Calculated properties

* Mg2InSbN4 in Pc: r²SCAN B0 129 GPa
* BiAl(BO3)2(10-14) surface in R-3: r²SCAN E_surf 0.63 J m⁻²
* intermetallic Zr5AuIn2 in P4/mmm: PBEsol net magnetic moment μ 0.00 μ_B/atom
* Nb6MoRu in R-3m, (0001) surface: r2SCAN+rVV10 E_surf 2.99 J m⁻²
* chalcopyrite lithium indium selenide: r²SCAN shear modulus 15 GPa, elastic modulus 39 GPa
* intermetallic GdPb3 in Pm-3m: r2SCAN+rVV10 B0 58 GPa
* intermetallic Sc2Ni3Be(10-14) surface in R-3m, nonmagnetic calculation: r²SCAN E_surf 1.99 J m⁻²
* thorium digermanide in Cmcm: Meep, on r2SCAN contrast for dense lines and spaces on the mask 92.1 %, mask ΔBF between two pitches 9.4 nm
* intermetallic Ba3Au4Sn4 in Immm: PBEsol net magnetic moment μ 0.00 μ_B/atom
* intermetallic ZrCd in P4/nmm: r²SCAN density 7.75 g/cc, energy relative to competing phases 12 meV/atom, cohesive energy Ec 3.51 eV per atom, DOS at the Fermi level 0.70 per eV per atom
* Zn2TeSe in P-4m2: a fit to the RPA's screening (on r2SCAN's bands) inverse screening length 1.20 Å⁻¹
* BiGaTe (bismuth gallium telluride) in Pnma, (001) surface: r2SCAN+rVV10 ionisation energy 5.18 eV
* spinel Mn ferrite in Fd-3m: r2SCAN+U net magnetic moment μ 0.71 μ_B/atom; vs observed: saturation moment per atom = 0.714 μB (extrapolated to 0 K)
* intermetallic LaIrIn2(170) surface in Cmcm: r²SCAN E_surf 0.93 J m⁻²
* MgCdO2 (magnesium cadmium oxide) in Pna2_1: HSEsol calculated E_gap 2.86 eV
* Cu2ZnGeTe2S2 in Fmm2: r2SCAN+rVV10 density 5.44 g/cc, energy relative to competing phases 85 meV/atom, cohesive energy Ec 3.47 eV per atom
* SrCu3As2 (strontium copper arsenide) in C2/m: r²SCAN Drude plasma frequency calculated with r2SCAN 3.23 eV, electrical resistivity of a square nanowire 8 nm wide at room temperature (r2SCAN) 37.4 μΩ·cm, ρph(77 K) from Ziman's formula with r2SCAN 9.28 μΩ·cm, r2SCAN Drude scattering time τ at room temperature 10.2 fs, temperature coefficient of the phonon-limited resistivity at room temperature in r2SCAN 0.347 % per K, ρ_max/ρ_min over crystal directions in r2SCAN 4.00
* Ba2V2Te2O11 in P2_1/m: r2SCAN+U net magnetic moment μ 0.00 μ_B/atom
* HfNi4Pd in F-43m: LDA dimensionless spin-fluctuation-mediated repulsion μₛ 0.44
* intermetallic CoAl6(221) surface in Cmcm, nonmagnetic calculation: r2SCAN+rVV10 E_surf 1.22 J m⁻²
* intermetallic Er2CuGa in P4/mmm: r²SCAN ΔHf -0.47 eV per atom
* MnTaO4 in P-1: r2SCAN+U (remark: without scattering by spins) r2SCAN+U phonon thermal conductivity in the a direction at room temperature from Boltzmann transport theory 8.36 W/(m K), κ_lat,b (300 K, BTE, r²SCAN+U) 10.14 W/(m K), c-axis lattice thermal conductivity at room temperature from the Boltzmann transport equation with r2SCAN+U 6.64 W/(m K), phonon thermal conductivity κph in the direction where it is highest, from the Boltzmann equation with r2SCAN+U at room temperature 11.04 W/(m K), orientation-averaged κph at room temperature with all elements monoisotopic (Boltzmann transport, r2SCAN with a Hubbard U correction) 8.51 W/(m K)
* scheelite-type BaMoO4 in I41/a: r²SCAN density 4.91 g/cc, energy relative to competing phases -116 meV/atom, cohesive energy Ec 5.93 eV per atom; vs observed: density = 4.975 g/cm³ (298 K)
* lithium indium telluride(102) surface in I-42d: r2SCAN+rVV10 E_surf 0.45 J m⁻²